First-principles data

| Compound | System | Method | Remark | IR band strength gained per cell, quoted for a single line with the same peak height [km/mol] |
|---|---|---|---|---|
| otherwise H-covered Si(110) | gain peak (mostly the Si-H stretch of SiH bonded to Ge) in the infrared difference spectrum (after less before, reacting groups only, field normal to the surface, 20 cm-1 line width) of the step SiH3* → SiH* + H2(g) (at two bonded surface atoms (Ge-SiH3 and Ge-H)), 1.3 nm² cell | r2SCAN+rVV10 | not checked against measurements; this method's intensities are noisy on Si and Ge, and weak ones by twofold or more; the product may have lower forms | 7.4 |